{"formula": "S3Sc2", "sg": "C2/c", "case": "(010) slab, 5.4 Å film", "xc": "r2SCAN+D3(BJ)", "theoretical smallest direct gap [eV]": 2.128, "measured": "bulk S3Sc2 (Fddd): band gap = 2.8 eV"}
{"formula": "Ga3NPSb", "sg": "P3m1", "case": "(11-20) slab, 3.7 Å film", "xc": "HSE06", "theoretical smallest direct gap [eV]": 2.560}
{"formula": "Ba2TiS3Se", "sg": "Immm", "xc": "HSE06", "theoretical smallest direct gap [eV]": 0.661}
{"formula": "Ge4Se3Te", "sg": "P21/m", "case": "freestanding sheet, 1 layer", "xc": "GW (G0W0 from PBEsol)", "theoretical smallest direct gap [eV]": 1.942}
{"formula": "As2CdSr2", "sg": "Cmc21", "case": "(100) slab, 6.6 Å film", "xc": "HSE06", "theoretical smallest direct gap [eV]": 0.953}
{"formula": "Po3Bi2", "sg": "R-3m", "case": "sheet, 3 layers", "xc": "rev-vdW-DF2", "remark": "doubtful: the gap is so narrow that the bands may be crossed or inverted", "theoretical smallest direct gap [eV]": 0.242}
{"formula": "Li3NbO4", "sg": "Pmn21", "case": "(010) slab, 11.2 Å film", "xc": "mBEEF", "theoretical smallest direct gap [eV]": 5.729}
{"formula": "AsPRh", "sg": "P21", "xc": "HSE06", "theoretical smallest direct gap [eV]": 0.933}
{"formula": "As2CaCu2Sr", "sg": "P-3m1", "xc": "HSE06", "theoretical smallest direct gap [eV]": 1.036}
{"formula": "Mg3Pb4Se7", "sg": "C2/m", "xc": "HSE06", "theoretical smallest direct gap [eV]": 1.682}
{"formula": "PbSe", "sg": "P63/mmc", "case": "(10-10) slab, 14.6 Å film", "xc": "r²SCAN", "theoretical smallest direct gap [eV]": 0.550, "measured": "bulk PbSe (rocksalt, Fm-3m): smallest direct gap = 0.29 eV (300 K, direct)"}
{"formula": "FTl", "case": "(010)-oriented slab, about 9 Å thick", "xc": "rMGGAC", "theoretical smallest direct gap [eV]": 3.600}